We ran DFT (PBE) on a slab model of the (010) surface of Ga (with a thickness of about 12 Å) and found that its workfunction is 4.36 eV.